With r2SCAN meta-GGA, we obtain for Y3RuAg in C2/m, no. 12 a maximum ρλ over the transport axes of 30.8 ×10⁻¹⁶ Ω m². Calculations on SrPd9As2 in I4_1/amd, no. 141 with r2SCAN meta-GGA yield an average atomic basin volume of strontium from Bader analysis of 18.2 Å3, an average atomic basin volume of palladium from Bader analysis of 17.1 Å3 and an average atomic basin volume of arsenic from Bader analysis of 15.3 Å3. With r2SCAN meta-GGA, we obtain for Ti3VGa2N2 in P3m1, no. 156 a net spin moment of 0.00 μB/atom. Calculations on Sr6Sb2AsP in P21/c with r²SCAN+rVV10 yield a mean Bader charge on strontium atoms of 1.40 e, a mean Bader charge on antimony atoms of -2.09 e, a mean Bader charge on arsenic atoms of -2.09 e and a mean Bader charge on phosphorus atoms of -2.12 e. Calculations on La2Ni2Pt5In in P4/mbm with r2SCAN meta-GGA yield an average interband ε₂ between 800 and 2500 nm of 44. With r2SCAN meta-GGA, we obtain for CsCu(SO4)2 in P-1 a n(O 2p) per atom summed over filled states of 4.8 and an oxygen 2p band centre (filled states only, valence band top at zero) of -2.83 eV. With r2SCAN meta-GGA, we obtain for YAgInSn in Pmmm an average atomic basin volume of yttrium from Bader analysis of 16.4 Å3, an average atomic basin volume of silver from Bader analysis of 23.2 Å3, an average atomic basin volume of indium from Bader analysis of 24.8 Å3 and an average atomic basin volume of tin from Bader analysis of 28.4 Å3. With r2SCAN meta-GGA, we obtain for Sm5Si3C in P6_3/mcm, no. 193 a ratio of absorption cross-section to particle volume for a small sphere suspended in water at wavelengths of 400 to 700 nm of 16 μm²/μm³ and a ratio of absorption cross-section to particle volume for a small sphere suspended in water at wavelengths of 700 to 1350 nm of 6.6 μm²/μm³. With r2SCAN meta-GGA, we obtain for Ba2AlNpS6 in Fm-3m, no. 225 a position of the highest-frequency peak in the sulfur NQR spectrum of 2.62 MHz. Calculations on La6GeSe2S3 in C2/m, no. 12 with r²SCAN+rVV10 yield a density of electronic states at ε_F of 0.39 per eV per atom. Calculations on NaBaBSe3 in C2/m, no. 12 with r²SCAN+rVV10 yield a mean atomic volume of 25.9 Å³/atom. With r2SCAN meta-GGA, we obtain for GaAl2N3 in Cc, no. 9 an energy separation between the two highest valence bands of 0.00 eV. With r2SCAN meta-GGA, we obtain for Sr2Ni2Sn2N in C2/m, no. 12 a maximum ρλ over the transport axes of 50.4 ×10⁻¹⁶ Ω m². With r2SCAN meta-GGA, we obtain for EuPaIr2 in Pmmn, no. 59 a principal component of the electric field gradient at the europium site of 12.8 ×10²¹ V/m², an EFG asymmetry parameter η at the Eu site of 0.32, a Eu quadrupolar coupling magnitude of 279 MHz and a position of the highest-frequency peak in the europium NQR spectrum of 82.1 MHz. Calculations on Cs3Ta(O2)4 (cesium tetraperoxotantalate) in I-42m, no. 121 with r²SCAN shifted to the HSE06 gap yield a direct absorption edge (α = 1 μm⁻¹) of 5.63 eV, a computed onset energy in excess of the band gap E_g of 0.22 eV, a direct absorption edge (α = 10 μm⁻¹) of 6.09 eV, a direct absorption coefficient at 589 nm of 0.00 per μm and an ideal solar cell efficiency η (thickness L = 0.5 μm, direct absorption) of 0.0 %. Calculations on BaMg9Pt2 in I4_1/amd, no. 141 with r2SCAN meta-GGA yield a 11 component of the elastic stiffness tensor in Voigt notation of 77.1 GPa, a 12 component of the elastic stiffness tensor in Voigt notation of 48.5 GPa, a 13 component of the elastic stiffness tensor in Voigt notation of 24.8 GPa, a 33 component of the elastic stiffness tensor in Voigt notation of 85.5 GPa, a 44 component of the elastic stiffness tensor in Voigt notation of 19.1 GPa and a 66 component of the elastic stiffness tensor in Voigt notation of 18.8 GPa. With r2SCAN meta-GGA, we obtain for SrRu2B2 in I4/mmm, no. 139 a shear modulus G of 47.2 GPa, a modulus of elasticity in tension of 123 GPa, a Poisson's coefficient ν of 0.30, a mass density of 6.17 g/cm3, a bulk modulus B of 93.4 GPa and a universal anisotropic index of 4.0. With r2SCAN meta-GGA, we obtain for LaPd2GaSi in P4/nmm, no. 129 a mean atomic volume of 18.9 Å³/atom. Calculations on NbTeO5 in P1, no. 1 with r2SCAN meta-GGA yield an effective mass of holes at an angle of 20° to [1−1−1] of 0.94 m_0, an effective mass of holes at an angle of 6° to [11−1] of 4.0 m_0 and an effective mass of holes at an angle of 23° to [101] of 9.4 m_0. With r²SCAN+rVV10 shifted to the HSE06 gap, we obtain for CaMn2Bi2 in P-3m1, no. 164 a real part of the refractive index at 589 nm with the electric field perpendicular to c of 3.84 and a refractive index along the c axis at 589 nm of 4.71. With r²SCAN+rVV10, we obtain for Ga4Bi3As in R3m, no. 160 a 11 component of the elastic stiffness tensor in Voigt notation of 88.7 GPa, a 12 component of the elastic stiffness tensor in Voigt notation of 32.5 GPa, a 13 component of the elastic stiffness tensor in Voigt notation of 26.5 GPa, a 33 component of the elastic stiffness tensor in Voigt notation of 97.8 GPa, a 44 component of the elastic stiffness tensor in Voigt notation of 24.3 GPa and a 14 component of the elastic stiffness tensor in Voigt notation of 7.7 GPa. With r2SCAN meta-GGA, we obtain for CrIr4 in I4/m, no. 87 a shear modulus G of 206 GPa, a modulus of elasticity in tension of 508 GPa, a Poisson's coefficient ν of 0.23, a mass density of 19.6 g/cm3, a bulk modulus B of 314 GPa and a universal anisotropic index of 0.26. With r²SCAN+rVV10 shifted to the HSE06 gap, we obtain for H (hydrogen) in P6_3/mmc, no. 194 a direct absorption edge (α = 1 μm⁻¹) of 10.36 eV, a computed onset energy in excess of the band gap E_g of 0.15 eV, a direct absorption edge (α = 10 μm⁻¹) of 10.53 eV, a direct absorption coefficient at 589 nm of 0.00 per μm and an ideal solar cell efficiency η (thickness L = 0.5 μm, direct absorption) of 0.0 %. Calculations on LaYRhCu in Amm2, no. 38 with r2SCAN meta-GGA yield a principal component of the electric field gradient at the lanthanum site of 0.94 ×10²¹ V/m², an EFG asymmetry parameter η at the La site of 0.48, a La quadrupolar coupling magnitude of 4.70 MHz, a position of the highest-frequency peak in the lanthanum NQR spectrum of 0.984 MHz, a principal component of the electric field gradient at the yttrium site of 0.57 ×10²¹ V/m² and an EFG asymmetry parameter η at the Y site of 0.77. Calculations on BaGa2Ge2O8 in C2/c, no. 15 with r2SCAN meta-GGA yield a d_NN(Ge–O) of 1.73 angstrom, a d_NN(Ga–O) of 1.81 angstrom and a d_NN(Ba–O) of 2.62 angstrom. With r²SCAN+rVV10 shifted to the HSE06 gap, we obtain for TlPuGe2Br8 in P-1 a direct absorption edge (α = 1 μm⁻¹) of 3.29 eV, a computed onset energy in excess of the band gap E_g of 0.59 eV, a direct absorption edge (α = 10 μm⁻¹) of 4.55 eV, a direct absorption coefficient at 589 nm of 0.00 per μm and an ideal solar cell efficiency η (thickness L = 0.5 μm, direct absorption) of 2.3 %. With r2SCAN meta-GGA, we obtain for Y2ScAl6 in P6/mmm, no. 191 a nearest-neighbour Al–Al distance of 2.58 angstrom, a d_NN(Sc–Al) of 3.09 angstrom and a d_NN(Y–Al) of 3.13 angstrom. With r2SCAN meta-GGA, we obtain for Sc3ZrRu4 in R-3m, no. 166 an average atomic basin volume of scandium from Bader analysis of 10.0 Å3, an average atomic basin volume of zirconium from Bader analysis of 13.1 Å3 and an average atomic basin volume of ruthenium from Bader analysis of 22.2 Å3. Calculations on C9H4N2O4Pb in P2_1/c, no. 14 with r²SCAN+rVV10 yield an electron m* (∥ c) of 5.3 m_0 and an electron mass parallel to the b-axis of 12 m_0. Calculations on ZnNi3B4O10 in P1, no. 1 with r²SCAN+U yield a net spin moment of 0.00 μB/atom. Calculations on MnFe(PO4)2 in Pmn2_1, no. 31 with r²SCAN+U yield a n(O 2p) per atom summed over filled states of 5.0 and an oxygen 2p band centre (filled states only, valence band top at zero) of -3.45 eV. Calculations on Ba4AuIn2 in I4/mmm, no. 139 with r2SCAN meta-GGA yield a d_NN(Ba–Au) of 3.53 angstrom and a d_NN(Ba–In) of 3.61 angstrom.